r²SCAN+rVV10 predicts that W(CO)$_6$ precursor or reactant on an unpassivated α-Al$_2$O$_3$(0001) surface (associative (non-dissociative) adsorption at 0.73 nm⁻²) has a shortest bond from adsorbate O to surface Al of 2.11 Å, a largest change in W-C bond length on adsorption of -0.028 Å and a largest change in C-O bond length on adsorption of 0.010 Å.
rev-vdW-DF2 gives SiO on the Al/Ni-terminated (110) surface of NiAl a shortest bond from adsorbate O to surface Al of 1.82 Å, a shortest bond from adsorbate Si to surface Ni of 2.32 Å, a shortest bond from adsorbate Si to surface Al of 2.62 Å and a O-Si bond length within the adsorbate of 1.64 Å.